First-principles data

Calculations on intermetallic Cu5Zn4Al (P4/mmm, No. 123) with PET-OMAD-S (machine-learned potential) (remark: without LO-TO splitting) yield a highest-frequency Γ mode without LO–TO splitting of 289 cm⁻¹.

With rVV10, we obtain for Bi4As2O3 (P-3m1) (remark: without LO-TO splitting) a highest-frequency Γ mode without LO–TO splitting of 275 cm⁻¹.

Calculations on C10H6Tl2F4N4 (C2/m, No. 12) (at p = 3 GPa) with HSE06+D3(BJ) (remark: without LO-TO splitting) yield a highest-frequency Γ mode without LO–TO splitting of 3306 cm⁻¹.

With HSE06, we obtain for CsBiTe2 (cesium bismuth telluride) (R3m, No. 160) (remark: without LO-TO splitting) a highest-frequency Γ mode without LO–TO splitting of 128 cm⁻¹.